First-principles data

diamond (C), substitutional copper dopant, total spin moment of 2 μB in the -1 charge state and 1 μB in the -2 charge state
functional: HISS
remark: this method missed its lab check
E(-1/-2) - E_VBM: 4.36 eV
E_CBM - E(-1/-2): 1.66 eV

a 3-layer stack of MoSi2N4 in AbBcBbA BaAcAaB AbBcBbA stacking, sites lettered from the bottom, anions in capitals
functional: r2SCAN+rVV10
remark: not checked against measurements
layer-projected weight of the conduction band minimum (CBM) on layer 2 from the bottom: 33 %
layer-projected weight of the conduction band minimum (CBM) on layer 3 from the bottom: 33 %

amorphous SiO2 with 4.1 Si-CH3 groups/nm², (dimethylamino)trimethylsilane adsorbed, lateral cell area: 1.45 nm²
functional: r2SCAN+rVV10
remark: one patch of a glass that a learned potential made; the slab may have a lower form
shortest distance from the molecule's N to the surface's H: 2.47 angstrom
net molecular charge in the adsorbed state (Bader partitioning): 0.02 e

MoCl2(a) → MoCl(a) + Cl(a) on the Si-terminated (112) face of the tetragonal polymorph of MoSi2
functional: r2SCAN+rVV10//rev-vdW-DF2
remark: the same calculation in rev-vdW-DF2 missed its lab check
barrier height from the adsorbed reactant to the transition state: 0.85 eV

vacuum-separated ZrO2 (011) slab containing 8 cation planes and constructed from the non-centrosymmetric orthorhombic structure (space group Pca2_1), polar axis c, in-plane lattice relaxed, with areas as cut, with 1 × (OH⁻ added on the positive face and H⁺ added on the negative face) per 38 Å² cell
functional: HSE06 on r2SCAN+rVV10 geometries
remark: not checked against measurements; rough, as the bare film leaves this phase
ΔE_rxn per pair of charges added to the faces (clean-slab reference, H2O consumed, exothermic if negative): 0.723 eV

clean (100)-oriented TiN surface, benzenethiol adsorbed, 1.16 nm² slab cell, gas phase at 10 Pa
functional: transition-state theory on r2SCAN+rVV10
remark: not checked against measurements
base-10 logarithm of the equilibrium fractional coverage of the intact adsorbate at 250 °C, without reactions: -2.4

single Ru adatom on the Cu(100) surface whose outermost layer is one-quarter Ni
functional: r2SCAN+rVV10
remark: the added element's arrangement is assumed
nearest-neighbor Ni distance at the lowest-energy site: 2.29 angstrom
perpendicular height over the clean surface's highest atom, in the most favorable site: 1.55 angstrom
q_Bader at the most stable adsorption site: -0.01 e
magnitude of the adatom's Hirshfeld magnetic moment (spin only) at the lowest-energy site: 2.34 Bohr magnetons

Co(0001) (clean surface), bis(ethylcyclopentadienyl)ruthenium adsorbed on a full inhibitor layer of 3-hexyne (bound by hexyne → C6H9* + ½ H2; 3.4 per nm²), less one molecule per cell,, 1.47 nm² slab cell, gas phase at 10 Pa
functional: transition-state theory on optB88-vdW//r2SCAN+rVV10
remark: not checked against measurements; with estimated vibrations
base-10 logarithm of the equilibrium fractional coverage of the intact adsorbate at 250 °C, without reactions: -5.6

Ce substituting for Hf at a (011)-oriented head-to-tail 90° domain wall in ferroelectric orthorhombic HfO2 (Pca21), twin variants related by b↔c under (a,c,b), charge q = 0, defect site (0, 0, 0) referred to the nonpolar parent cell, one defect for every 74 Å² of wall
functional: LDA on r2SCAN+rVV10 geometries
remark: not checked against measurements; the wall slides freely from some places
defect binding energy at the domain wall, where positive values favour binding: 0.118 eV

GaAu [#62], r²SCAN geometry, b < a < c setting
functional: PBEsol + Boltzmann transport with a constant mean free path
remark: not checked against measurements
orbital MR (B ⊥ I, Bλ = 100 T nm, three-axis average): 1.9 %
orbital MR (B ⊥ I, Bλ = 1000 T nm, three-axis average): 44 %
orbital Δρ/ρ (B ∥ I, three-axis average, Bℓ = 100 T nm): 0.85 %
orbital Δρ/ρ (B ∥ I, three-axis average, Bℓ = 1000 T nm): 16 %

the gas-phase ion-pair formation e⁻ + SbMe2(NHMe) → SbMe(NHMe)⁺ + CH3⁻ + e⁻
functional: ωB97M-V//ωB97X-D3(BJ)
remark: not checked against measurements
0 K thermochemical limit for the reaction: 8.97 eV

InH2⁻ formation from gaseous InH2(NH3) by electron-induced dipolar dissociation with loss of NH3⁺
functional: B2GP-PLYP-D3(BJ)//ωB97X-D3(BJ)
remark: not checked against measurements
0 K thermochemical limit for the reaction: 9.31 eV

Si(100)-(2×1), with one Cl on each dimer atom, etch step (*Si)2(*SiCl)Si• + CHF3(g) → (*Si)2(*SiCl)SiF + CHF2(g) (the dangling bond taking F from CHF3), 1.18 nm² cell
functional: HSE06-D3(BJ)//r2SCAN+rVV10
remark: its k-points omit Γ, so the gap may be too wide
computed band gap of the thin slab before the reaction step, including surface states: 1.48 eV
vacuum-referenced highest occupied eigenvalue of the slab prior to the step: -6.32 eV
position of the slab's lowest empty level prior to reaction, with the vacuum level set to zero: -4.84 eV
computed thin-slab band gap including surface states after the reaction step and removal of any gaseous product: 1.95 eV
E_HOMO − E_vac of the slab (after the step, any gaseous product desorbed): -6.61 eV
lowest unoccupied orbital energy ε_LUMO of the slab relative to E_vac (post-step, any volatile product removed): -4.66 eV

the gas-phase silylation Ni(CH2CHCH2)Cp + SiH4 → Ni(SiH3)Cp + CH3CHCH2
functional: ωB97X-D3(BJ)
new Ni–Si bond length in the first product: 2.32 angstrom
BO_Mayer(Ni–Si) of the new bond in product 1: 0.95
Hirshfeld partial charge on the Ni atom of the first product: 0.20 e
length of the newly formed H–C bond in the second product: 1.10 angstrom
H-C Mayer BO (bond formed, product 2): 0.96

Si–C bond cleavage in the SiC or SiCO cluster model Si(OH)3-CH2SiH3 by H3PO4 in aqueous solution, extra explicit H2O: 3, etchant: 1 mol/L, mechanism: dissociative
functional: B3LYP-D4/C-PCM
remark: this method missed its lab check
free energy rise between the two structures that determine the ωB97M-V barrier (25 °C): 140.1 kJ mol⁻¹

Mo(110) with a terrace I coverage of 3.6 nm⁻², etch step *MoI3 + *I → MoI4(g) (the Mo is an adatom, and takes I from the terrace), lateral cell area of 1.12 nm²
functional: r2SCAN+rVV10
remark: the open-shell product is less sure
ΔZPE of reaction with the products at infinite separation: -0.03 eV